DFT results

crystal, symmetry, system, functional, remark, result, observed
magnesium fluoride (MgF2), Pbcn, "(010) slab, film 5.6 angstroms in thickness", HSE06, -, calculated band-gap energy 8.5 eV, bulk MgF2 (P42/mnm): band gap 12.2 eV
GeBiTe3, P-1, -, r2SCAN+rVV10, -, density of states within about 0.4 eV of the Fermi energy 0.454 states/eV per atom, -
Sr6Sb3O2, I4/mmm, -, AM05, -, density of states within about 0.4 eV of the Fermi energy 0.569 states/eV per atom, -
Mg2Co2Ge, P4/mbm, -, r2SCAN+rVV10, doubtful: it includes the strain energy of another functional's geometry, ΔE_f 0.0 eV atom⁻¹, -
AuAgIn, -, "(001) slab, ~9 Å thick, outermost Au replaced by Ni", r2SCAN, -, work function 4.5 eV, -
Sc5SnTe5, C2/m, "(100) slab, film 18.4 angstroms in thickness", HSE06, -, density of states within about 0.2 eV of the Fermi energy 0.337 states/eV per atom, -
Cd2OS, I-42d, "(110) slab, film 3.9 angstroms in thickness", vdW-DF3-opt1, doubtful: it includes the strain energy of another functional's geometry, surface formation energy 0.5 J/m², -
AgCu, R-3m, -, PET-OMat-S (machine-learned potential), -, ΔE_f 0.1 eV atom⁻¹, -